crystal, case, functional, remark, result
(110) Heusler InLuPd2 surface, "top layer InLuPd2, then InLuPd2", DFT (r2SCAN), -, γ_surf 1.19 J m⁻²
MoS2, "N migration by the vacancy mechanism, bulk 2H, on S's site, paired with a vacancy of S, charge -1, unpaired electrons: 2", CCSD(T) embedded in RPA+, "The program warned of gap_may_close, lost_moment and saved_state_not_lowest; The region's orbitals weren't clearly set apart from the rest in both structures, so the two regions may not be alike; The program warned of embedding_open_shell_cut, embedding_orbital_count_uncertain, gap_may_close and lost_moment; this method missed its lab check", migration energy barrier Em within the (0 0 1) plane 2.57 eV